Simulation summary

- 4H-SiC, boron substitutional on carbon neighboring a sulfur substitutional on carbon, 4H polytype, charge 0, spin 1/2, on the hexagonal site of C and the quasi-cubic site of C, about C1 symmetry, nucleus: Si with 4 C at 1.88 to 1.89 Å, 2.72 Å from the atom with the most spin: hybrid DFT (HSE06) (remark: probably depends on the cell's size) net spin on the atom (in its Voronoi cell) 0.057 electrons, net s spin on the atom (in its PAW sphere) 0.003 electrons, net p spin on the atom (in its PAW sphere) 0.005 electrons, net d spin on the atom (in its PAW sphere) 0.011 electrons
- tetragonal TiSrO3, palladium substitutional on titanium, charge -2, spin 1, about Ci symmetry, nucleus: Pd with 6 O at 2.12 Å, part of the defect and with the most spin: r2SCAN on HSE06 geometries (remark: some of the distortion may be the host's own) net spin on the atom (in its Voronoi cell) 1.309 electrons
- baddeleyite-type HfO2, magnesium substitutional on hafnium neighboring a tantalum substitutional on hafnium, charge 0, spin 1/2, about C1 symmetry, nucleus: Ta with 7 O at 1.88 to 2.27 Å, part of the defect, 3.72 Å from the atom with the most spin: r2SCAN on HSE06 geometries (remark: this charge is never the stable one) net spin on the atom (in its Voronoi cell) -0.001 electrons
- monoclinic ZrO2 (space group P21/c, #14), titanium substitutional on zirconium neighboring an oxygen monovacancy, charge +1, spin 1/2, on the O site with 3 Zr at a mean 2.09 Å, about C1 symmetry, nucleus: Zr with 6 O at 2.00 to 2.25 Å, 3.59 Å from the atom with the most spin: r2SCAN on HSE06 geometries net spin on the atom (in its Voronoi cell) 0.036 electrons
- ZrHfO4 (space group Pc, #7), carbon substitutional on oxygen neighboring a tungsten substitutional on hafnium, polar orthorhombic phase, Hf and Zr in alternate (001) planes, charge -1, spin 1/2, on the O site with 1 Hf and 2 Zr at a mean 2.11 Å, about C1 symmetry, nucleus: Zr with 6 O at 2.05 to 2.25 Å and 1 C at 2.22 Å, 3.17 Å from the atom with the most spin: hybrid DFT (HSE06) net spin on the atom (in its Voronoi cell) 0.007 electrons, net s spin on the atom (in its PAW sphere) -0.001 electrons, net d spin on the atom (in its PAW sphere) 0.004 electrons
- diamond cubic Si (space group Fd-3m, #227), chlorine at an interstitial site, charge 0, spin 1/2, about C2 symmetry, nucleus: Si with 4 Si at 2.35 to 2.36 Å, 4.46 Å from the atom with the most spin, mean of 2 alike: r2SCAN on HSE06 geometries (remark: the cell is far too small for this state; sensitive to the k-mesh) net spin on the atom (in its Voronoi cell) 0.005 electrons
- hexagonal La2O3 (space group P-3m1, #164), zirconium substitutional on lanthanum, charge 0, spin 1/2, about Cs symmetry, nucleus: La with 7 O at 2.37 to 2.78 Å, 3.53 Å from the atom with the most spin, mean of 2 alike: PBEsol on HSE06 geometries (remark: this charge is never the stable one) net spin on the atom (in its Voronoi cell) 0.030 electrons
- bixbyite Y2O3, germanium substitutional on yttrium neighboring a hafnium substitutional on yttrium, charge -1, spin 1/2, on the Y site with 6 O at a mean 2.28 Å and the Y site with 6 O at a mean 2.28 Å, about C1 symmetry, nucleus: Y with 6 O at 2.20 to 2.35 Å, 3.42 Å from the atom with the most spin: DD-PBE0 on HSE06 geometries net spin on the atom (in its Voronoi cell) 0.055 electrons